Computed values

hybrid DFT (HSE06) run on tetragonal Sc3Cu2Zn (P4/mmm) finished: volume per atom = 17.9 Å3/atom
r2SCAN+SOC run on Ga2Al3 (R-3m) finished: volume per atom = 16.4 Å3/atom